compound	system	theory	remark	result
amorphous indium gallium oxide with an atomic In:Ga ratio of 1:2	Ga atom (bonded to 4 O; 2.37 Å from the defect) at an O vacancy (charge +2; the missing O was bonded to 3 Ga; nearest metals Ga at 1.9 Å, Ga at 2.1 Å, Ga at 2.4 Å, Ga at 3.1 Å and In at 3.3 Å)	r2SCAN	such values missed their lab check; a learned potential made the glass	gallium-71 quadrupolar coupling C_Q 27.6 MHz; quadrupole asymmetry parameter η 0.36
amorphous-phase Ga2O3	Ga atom (with a share of the trapped electrons; neighbours O at 1.87, 1.90 and 1.97 Å; nearest metal Ga at 2.49 Å; 1.63 Å from the defect) at an O vacancy (charge 0; the missing O was bonded to 2 Ga; nearest metals Ga at 1.4 Å, Ga at 1.6 Å, Ga at 2.7 Å, Ga at 3.6 Å and Ga at 3.6 Å)	r2SCAN	such values missed their lab check; a learned potential made the glass; the sign means little, as η is near 1	gallium-71 quadrupolar coupling C_Q 27.0 MHz; quadrupole asymmetry parameter η 0.95
amorphous In-Ga oxide (In:Ga = 1:5)	Ga atom (bonded to 4 O; to 5 O without the defect; 2.44 Å from the defect) at an O vacancy (charge +2; the missing O was bonded to 1 In and 2 Ga; nearest metals Ga at 2.2 Å, Ga at 2.4 Å, Ga at 2.8 Å, Ga at 2.8 Å and In at 2.9 Å)	r2SCAN	such values missed their lab check; a learned potential made the glass	gallium-71 quadrupolar coupling C_Q -15.7 MHz; quadrupole asymmetry parameter η 0.72
amorphous indium gallium oxide with an atomic In:Ga ratio of 2:1	Ga atom (bonded to 4 O at 1.85 to 1.96 Å), quenched, defect-free, sample ID 8	LAK on r²SCAN geometries	such values missed their lab check; a learned potential made the glass	gallium-71 quadrupolar coupling C_Q 17.5 MHz